First-principles data

| crystal | symmetry | system | method | surface energy σ [J/m2] |
|---|---|---|---|---|
| intermetallic Sc2Rh2Ga3(001) surface | C2/m, no. 12 | Ga termination above Sc | r²SCAN | 1.54 |
| Bi2O5Te(100) surface | Aem2, no. 39 | 2 O termination above Bi | r²SCAN+rVV10 | 0.32 |
| indium aluminum antimonide (InAlSb2) | I-42d, no. 122 | (110) surface, Sb termination above InAl | r²SCAN+rVV10 | 0.65 |
| α-dibismuth tritelluride(0001) surface | - | Te termination above Bi | r²SCAN+rVV10 | 0.15 |